{"formula": "Au1 Ca2 Sr1", "sg": "P4mm", "xc": "DFT-r2SCAN", "formation energy per atom [eV atom⁻¹]": -0.41}
{"formula": "Co2 In1 Ti2", "sg": "P4/mbm", "xc": "DFT-r2SCAN", "formation energy per atom [eV atom⁻¹]": -0.26}
{"formula": "Cu2InSn", "sg": "Pmc21", "xc": "MACE-MPA-0 (machine-learned potential)", "formation energy per atom [eV atom⁻¹]": 0.03}
{"formula": "Fe2 In1 Nb1", "sg": "Fm-3m", "xc": "DFT-r2SCAN", "remark": "doubtful: a missing or small moment may come from starting with too little spin, or none", "formation energy per atom [eV atom⁻¹]": 0.20}
{"formula": "Hf3 S2 Se6 Ta1", "sg": "P2/m", "xc": "r2SCAN+D3(BJ)", "formation energy per atom [eV atom⁻¹]": -1.45}
{"formula": "Al2 O9 Sn1 Sr3", "sg": "P-3m1", "xc": "LAK", "remark": "doubtful: it includes the strain energy of another functional's geometry", "formation energy per atom [eV atom⁻¹]": -2.76}
{"formula": "Bi3 In1 S2 Se1 Te3", "sg": "Imm2", "xc": "SOGGA", "remark": "doubtful: it includes the strain energy of another functional's geometry", "formation energy per atom [eV atom⁻¹]": -0.09}
{"formula": "Mo2 Se4 Te2 W1", "sg": "Cm", "case": "2D sheet, layer number N = 1", "xc": "rev-vdW-DF2", "formation energy per atom [eV atom⁻¹]": -0.40}
{"formula": "In3GaPSb3", "sg": "Cm", "xc": "OFR2", "remark": "doubtful: it includes the strain energy of another functional's geometry", "formation energy per atom [eV atom⁻¹]": -0.20}
{"formula": "Pd3 Rh1", "sg": "I4/mmm", "xc": "DFT-HSE06", "remark": "doubtful: it includes the strain energy of another functional's geometry", "formation energy per atom [eV atom⁻¹]": -0.02}
{"formula": "TiHf8", "sg": "P6/mmm", "xc": "DFT-r2SCAN", "formation energy per atom [eV atom⁻¹]": 0.07}
{"formula": "Fr1 O4 Rb1", "sg": "C2/m", "xc": "r2SCAN+D3(BJ)-ATM", "formation energy per atom [eV atom⁻¹]": -0.82}
{"formula": "Sc1 Si1 Te3", "sg": "P-31m", "case": "2D sheet, layer number N = 1", "xc": "PET-OMat-S+D3(BJ) (machine-learned potential)", "formation energy per atom [eV atom⁻¹]": -0.57}
{"formula": "C1 N2 Zr4", "sg": "Imma", "xc": "DFT-PBEsol", "formation energy per atom [eV atom⁻¹]": -1.46}
{"formula": "Cl2 Lu2 Sn1", "sg": "P-3m1", "case": "2D sheet, layer number N = 1", "xc": "HSE06+D3(BJ)", "remark": "doubtful: it includes the strain energy of another functional's geometry", "formation energy per atom [eV atom⁻¹]": -1.51}
{"formula": "Hf2 Nb1 S8 Zr1", "sg": "Pm", "case": "2D sheet, layer number N = 1", "xc": "rVV10", "formation energy per atom [eV atom⁻¹]": -1.44}
{"formula": "Co8 Sn1", "sg": "I4/mmm", "xc": "r2SCAN+rVV10", "remark": "doubtful: it includes the strain energy of another functional's geometry", "formation energy per atom [eV atom⁻¹]": 0.06}
{"formula": "Y4InSnC2", "sg": "P-6m2", "xc": "DFT-PBEsol", "formation energy per atom [eV atom⁻¹]": -0.53}
{"formula": "La1 Pd2 Rh1 Sn3 Y2", "sg": "Amm2", "xc": "AM05", "remark": "doubtful: it includes the strain energy of another functional's geometry", "formation energy per atom [eV atom⁻¹]": -0.93}
{"formula": "Sb3 Te2", "sg": "R-3m", "xc": "DFT-r2SCAN", "formation energy per atom [eV atom⁻¹]": -0.04}
{"formula": "Hf1 Se6 Ti1 Zr1", "sg": "Cm", "xc": "MS-B86bl", "remark": "doubtful: it includes the strain energy of another functional's geometry", "formation energy per atom [eV atom⁻¹]": -1.24}
{"formula": "MnCuGa", "sg": "P-62m", "xc": "DFT-r2SCAN", "formation energy per atom [eV atom⁻¹]": -0.16}
{"formula": "Al2 Ga1 Ge2 Rh1 Sc3", "sg": "Amm2", "xc": "SevenNet-0 (machine-learned potential)", "formation energy per atom [eV atom⁻¹]": -0.85}
{"formula": "Co8 In1 Zr3", "sg": "P3m1", "xc": "DFT-HSE06", "remark": "doubtful", "formation energy per atom [eV atom⁻¹]": -0.26}
{"formula": "Hg3 S1 Se2", "sg": "Cc", "xc": "DFT-r2SCAN", "remark": "doubtful", "formation energy per atom [eV atom⁻¹]": -0.22}
{"formula": "Fe1 Ga2 Ni5", "sg": "I4/mmm", "xc": "DFT-r2SCAN", "formation energy per atom [eV atom⁻¹]": -0.20}
{"formula": "Cu1 Te2 Zr6", "sg": "P-62m", "xc": "DFT-r2SCAN", "formation energy per atom [eV atom⁻¹]": -0.60}
{"formula": "TaPtTe5", "sg": "Cmcm", "xc": "rev-vdW-DF2", "formation energy per atom [eV atom⁻¹]": -0.33}
{"formula": "Ca1 Ge3", "sg": "I4/mmm", "xc": "r2SCAN+rVV10", "formation energy per atom [eV atom⁻¹]": -0.28}
{"formula": "Nb1 Ni12 Ta3", "sg": "Immm", "xc": "DFT-r2SCAN", "formation energy per atom [eV atom⁻¹]": -0.32}
{"formula": "Ba1 S4 Sr3", "sg": "P6₃/mmc", "xc": "DFT (LDA)", "remark": "doubtful: it includes the strain energy of another functional's geometry", "formation energy per atom [eV atom⁻¹]": -2.34}
{"formula": "LaAu4Ag2", "sg": "I4/mmm", "xc": "rev-vdW-DF2", "remark": "doubtful: it includes the strain energy of another functional's geometry", "formation energy per atom [eV atom⁻¹]": -0.45}